Calculated properties

Within MACE-MPA-0 (machine-learned potential), the (110) tetragonal Ga₂NbSc surface (P4/mmm) (8.2 Å thick film) is found to have a surface energy of 1.3 J m-2.
B substituting for Ge in Ge2As2Te5 (P-3m1) (1 in 8) was studied in MACE-MPA-0 (machine-learned potential) (remark: doubtful: it includes the strain energy of another functional's geometry), where its ΔE_sub equals 2.3 eV.
The point defect O_N in monoclinic Li₄NH (C2/c) (1/4 substitution) was studied in DFT (PBEsol) (remark: doubtful: it relaxed to a cell whose proportions differ from the given one's by over 8%), where its net spin magnetisation per cell equals 0.792 Bohr magnetons and its maximum site-projected spin moment equals 0.011 Bohr magnetons.
In substituting for Ag in AgCu5Sn2 (Pmm2) (1 in 4) was studied in r2SCAN meta-GGA, where its DOS within ~0.4 eV of E_F equals 0.231 states/eV per atom.
the (101) γ-AlTi surface (P4/mmm) (13.9 Å thick film) was studied in DFT (PBEsol), where its DOS within ~0.2 eV of E_F equals 1.119 states/eV per atom.
Within LAK, the point defect Ta_W in delta-WN (P6̄m2) (1/18 substitution) (remark: doubtful: it includes the strain energy of another functional's geometry) is found to have a ΔE_sub of -2.3 eV.
orthorhombic Sn₄SiGe₃O₁₆ (Immm) was studied in DFT (PBEsol), where its average distance between Si and its 6 nearest neighbours equals 1.836 angstrom.
The point defect P_C (site 6 of 8) in trigonal TiSiC₂ (P3m1) (1/24 substitution) was studied in DFT-LDA (remark: doubtful: the moment doesn't fit the electron count, so bands are partly filled on this k-mesh), where its net spin magnetisation per cell equals 0.898 Bohr magnetons and its maximum site-projected spin moment equals 0.234 Bohr magnetons.